Simulation summary

formula, system, functional, remark, O 1s XPS binding energy shift (initial-state approximation) referenced to the mean of all O sites in the defect-free film [eV], "O 1s binding energy shift in the initial-state approximation, relative to the same atom without the defect [eV]"
amorphous indium gallium zinc oxide with an atomic ratio of In:Ga:Zn = 4:2:3, "O atom (bonded to 2 In and 1 Zn; 1.76 Å from the defect) at interstitial H (charge -1; as a hydroxyl; nearest metals Zn at 2.5 Å, Zn at 2.5 Å, In at 2.6 Å, In at 2.9 Å and In at 3.0 Å)", r2SCAN meta-GGA, "not checked against measurements; a learned potential made the glass; it may ionize in a larger cell; metals trap two of the electrons, and in HSE06 such forms are almost never as stable as charge +1; without the cell's charged background, about 0.2 eV higher per unit of positive charge; with the core hole its sign may differ", 0.11, 0.38
Ga2O3 (amorphous), "O atom (bonded to 3 Ga; 2.31 Å from the defect) at interstitial H (charge -1; as H on metal; nearest metals Ga at 1.6 Å, Ga at 1.9 Å, Ga at 2.8 Å, Ga at 2.9 Å and Ga at 2.9 Å)", r2SCAN meta-GGA, "not checked against measurements; a learned potential made the glass; usually not the lowest form at this charge; without the cell's charged background, about 0.2 eV higher per unit of positive charge; with the core hole its sign may differ", -0.05, 0.13
amorphous indium gallium zinc oxide with an atomic ratio of In:Ga:Zn = 3:1:2, "O atom (bonded to 1 In, 1 Ga and 2 Zn; 3.71 Å from the defect) at interstitial H (charge +1; as a hydroxyl; nearest metals Zn at 2.3 Å, Zn at 2.3 Å, Zn at 2.5 Å, In at 2.6 Å and In at 2.7 Å)", r2SCAN meta-GGA, "not checked against measurements; a learned potential made the glass; without the cell's charged background, about 0.2 eV higher per unit of positive charge; with the core hole its sign may differ", 0.52, 0.28
a-InGaZnO4 model prepared by cooling at 270 K/ps, "O atom (bonded to 2 In and 1 Zn; 3.05 Å from the defect) at interstitial H (charge -1; as H on metal; nearest metals Ga at 1.6 Å, Ga at 2.3 Å, In at 2.5 Å, Ga at 3.0 Å and Ga at 3.2 Å)", r2SCAN meta-GGA, "not checked against measurements; a learned potential made the glass; usually not the lowest form at this charge; without the cell's charged background, about 0.2 eV higher per unit of positive charge; with the core hole its sign may differ", -0.12, 0.26
amorphous In-Ga-Zn oxide (In:Ga:Zn = 3:1:1), "O atom (bonded to 4 In; 2.85 Å from the defect) at interstitial H (charge +1; as a hydroxyl; nearest metals Zn at 2.4 Å, Zn at 2.4 Å, In at 2.6 Å, Zn at 2.8 Å and Zn at 2.9 Å)", r2SCAN meta-GGA, "not checked against measurements; a learned potential made the glass; without the cell's charged background, about 0.2 eV higher per unit of positive charge; with the core hole its sign may differ", 0.15, -0.01
amorphous indium gallium zinc oxide with an atomic ratio of In:Ga:Zn = 1:3:6, "O atom (bonded to 1 In and 2 Ga; 3.78 Å from the defect) at interstitial H (charge +1; as a hydroxyl; nearest metals Zn at 2.4 Å, Zn at 2.5 Å, Zn at 2.5 Å, Zn at 2.6 Å and Ga at 2.8 Å)", r2SCAN meta-GGA, "not checked against measurements; a learned potential made the glass; without the cell's charged background, about 0.2 eV higher per unit of positive charge; with the core hole its sign may differ", 0.89, 0.07
amorphous Ga-Zn oxide (Ga:Zn = 1:1), "O atom (bonded to 3 Ga; 2.89 Å from the defect) at interstitial H (charge +1; as a hydroxyl; nearest metals Ga at 2.2 Å, Zn at 2.4 Å, Zn at 2.5 Å, Zn at 2.6 Å and Ga at 2.7 Å)", r2SCAN meta-GGA, "not checked against measurements; a learned potential made the glass; without the cell's charged background, about 0.2 eV higher per unit of positive charge; with the core hole its sign may differ", 0.77, 0.11
amorphous In2O3, "O atom (bonded to 4 In; 3.10 Å from the defect) at interstitial H (charge -1; as a hydroxyl; nearest metals In at 2.6 Å, In at 2.7 Å, In at 3.0 Å, In at 3.1 Å and In at 3.2 Å)", r2SCAN meta-GGA, "not checked against measurements; a learned potential made the glass; it may ionize in a larger cell; metals trap two of the electrons, and in HSE06 such forms are almost never as stable as charge +1; includes a lasting rearrangement of the glass; without the cell's charged background, about 0.2 eV higher per unit of positive charge; with the core hole its sign may differ", -0.06, 0.04
amorphous In-Ga oxide (In:Ga = 1:5), "O atom (bonded to 2 In and 1 Ga; 2.46 Å from the defect) at interstitial H (charge +1; as a hydroxyl; nearest metals Ga at 2.3 Å, Ga at 2.4 Å, Ga at 2.5 Å, In at 3.1 Å and In at 3.2 Å)", r2SCAN meta-GGA, "not checked against measurements; a learned potential made the glass; without the cell's charged background, about 0.2 eV higher per unit of positive charge; with the core hole its sign may differ", -0.52, 0.13
amorphous indium gallium zinc oxide with an atomic ratio of In:Ga:Zn = 1:1:2, "O atom (bonded to 4 Zn; 3.57 Å from the defect) at an O vacancy holding one H (charge -1; as H on metal; the missing O was bonded to 2 In and 2 Zn; nearest metals In at 1.7 Å, Zn at 1.9 Å, Zn at 2.0 Å, Zn at 2.6 Å and Zn at 3.3 Å)", r2SCAN meta-GGA, "not checked against measurements; a learned potential made the glass; it may ionize in a larger cell; metals trap two of the electrons, and in HSE06 such forms are almost never as stable as charge +1; includes a lasting rearrangement of the glass; without the cell's charged background, about 0.2 eV higher per unit of positive charge; with the core hole its sign may differ", 0.19, 0.33
amorphous In-Ga-Zn oxide (In:Ga:Zn = 5:1:6), "O atom (bonded to 2 In and 1 Ga; 2.29 Å from the defect) at interstitial H (charge -1; as a hydroxyl; nearest metals In at 2.6 Å, In at 2.7 Å, In at 2.7 Å, Zn at 2.8 Å and Ga at 2.9 Å)", r2SCAN meta-GGA, "not checked against measurements; a learned potential made the glass; metals trap two of the electrons, and in HSE06 such forms are almost never as stable as charge +1; includes a lasting rearrangement of the glass; without the cell's charged background, about 0.2 eV higher per unit of positive charge; with the core hole its sign may differ", -0.18, -0.01
amorphous indium gallium zinc oxide with an atomic ratio of In:Ga:Zn = 10:1:1, "O atom (bonded to 3 In; 2.75 Å from the defect) at interstitial H (charge -1; as H on metal; nearest metals In at 1.8 Å, In at 2.7 Å, In at 2.7 Å, In at 3.1 Å and In at 3.1 Å)", r2SCAN meta-GGA, "not checked against measurements; a learned potential made the glass; usually not the lowest form at this charge; without the cell's charged background, about 0.2 eV higher per unit of positive charge; with the core hole its sign may differ", -0.25, -0.14
amorphous indium gallium zinc oxide with an atomic ratio of In:Ga:Zn = 1:3:2, "O atom (bonded to 1 In, 2 Ga and 1 Zn; 3.13 Å from the defect) at interstitial H (charge -1; as H on metal; nearest metals Zn at 1.7 Å, Zn at 2.1 Å, Ga at 2.5 Å, In at 3.2 Å and Zn at 3.4 Å)", r2SCAN meta-GGA, "not checked against measurements; a learned potential made the glass; usually not the lowest form at this charge; without the cell's charged background, about 0.2 eV higher per unit of positive charge; with the core hole its sign may differ", 0.56, 0.35
amorphous In-Ga-Zn oxide (In:Ga:Zn = 1:1:4), "O atom (bonded to 4 Zn; 3.18 Å from the defect) at an O vacancy holding one H (charge +1; as H on metal; the missing O was bonded to 2 Ga and 1 Zn; nearest metals Zn at 1.9 Å, Ga at 1.9 Å, Ga at 1.9 Å, Ga at 3.2 Å and Ga at 3.4 Å)", r2SCAN meta-GGA, "not checked against measurements; a learned potential made the glass; without the cell's charged background, about 0.2 eV higher per unit of positive charge; with the core hole its sign may differ", 0.14, 0.14
amorphous indium gallium zinc oxide with an atomic ratio of In:Ga:Zn = 2:2:1, "O atom (bonded to 1 In and 2 Ga; 3.14 Å from the defect) at interstitial H (charge +1; as a hydroxyl; nearest metals Zn at 2.4 Å, In at 2.4 Å, Zn at 2.6 Å, Ga at 2.7 Å and Zn at 2.9 Å)", r2SCAN meta-GGA, "not checked against measurements; a learned potential made the glass; without the cell's charged background, about 0.2 eV higher per unit of positive charge; with the core hole its sign may differ", 0.39, 0.17
amorphous indium gallium zinc oxide with an atomic ratio of In:Ga:Zn = 2:1:2, "O atom (neighbours Zn at 2.05 Å (which has 4 O), Zn at 2.06 Å (4 O), In at 2.13 Å (5 O), In at 2.38 Å (5 O); 2.29 Å from the defect) at an O vacancy holding one H (charge +1; as H on metal; the missing O was bonded to 3 In and 1 Ga; nearest metals Ga at 1.8 Å, In at 2.4 Å, In at 2.5 Å, In at 2.5 Å and Ga at 3.6 Å)", r2SCAN meta-GGA, "not checked against measurements; a learned potential made the glass; without the cell's charged background, about 0.2 eV higher per unit of positive charge; with the core hole its sign may differ", 0.38, 0.58
amorphous InGaO_x (In/Ga = 3/1), "O atom (bonded to 2 In and 1 Ga; to 4 In without the defect; 2.30 Å from the defect) at an O vacancy holding one H (charge -1; as H on metal; the missing O was bonded to 4 In; nearest metals Ga at 1.6 Å, In at 2.2 Å, In at 2.3 Å, In at 2.6 Å and In at 3.7 Å)", r2SCAN meta-GGA, "not checked against measurements; a learned potential made the glass; it may ionize in a larger cell; metals trap two of the electrons, and in HSE06 such forms are almost never as stable as charge +1; without the cell's charged background, about 0.2 eV higher per unit of positive charge; with the core hole its sign may differ", -0.29, -0.14
amorphous indium gallium zinc oxide with an atomic ratio of In:Ga:Zn = 2:1:1, "O atom (bonded to 2 In and 2 Zn; to 2 In and 1 Zn without the defect; 2.93 Å from the defect) at interstitial H (charge -1; as H on metal; nearest metals Ga at 1.6 Å, Zn at 2.4 Å, In at 2.7 Å, In at 3.3 Å and In at 3.3 Å)", r2SCAN meta-GGA, "not checked against measurements; a learned potential made the glass; usually not the lowest form at this charge; without the cell's charged background, about 0.2 eV higher per unit of positive charge; with the core hole its sign may differ", -0.07, 0.09
amorphous In-Ga-Zn oxide (In:Ga:Zn = 5:1:3), "O atom (bonded to 1 In, 1 Ga and 1 Zn; 3.71 Å from the defect) at interstitial H (charge -1; as a hydroxyl; nearest metals Ga at 2.4 Å, Ga at 2.5 Å, In at 2.6 Å, Zn at 3.0 Å and In at 3.1 Å)", r2SCAN meta-GGA, "not checked against measurements; a learned potential made the glass; it may ionize in a larger cell; metals trap two of the electrons, and in HSE06 such forms are almost never as stable as charge +1; includes a lasting rearrangement of the glass; without the cell's charged background, about 0.2 eV higher per unit of positive charge; with the core hole its sign may differ", -0.27, -0.12